First-principles data

compound, case, method, remark, "F dissociation energy to interstitial F 7.0 Å into a-InGaZnO4, E_F at the VBM of a-InGaZnO4 [eV]", "F binding energy relative to interstitial F 7.0 Å into a-InGaZnO4, positive if bound, E_F at midgap of a-InGaZnO4 [eV]", "E_b(F) referenced to F interstitial 7.0 Å inside a-InGaZnO4, bound > 0, E_F = E_C of a-InGaZnO4 [eV]"
substitutional Sn on the Ga site plus added F near the a-SiO2/a-InGaZnO4 heterointerface (interface model 2), 6.3 angstroms inside the InGaZnO4 (amorphous) from interface 1, r²SCAN, one site in one model; includes a wider rearrangement of the stack; not checked against measurements, 0.00, 0.54, 0.54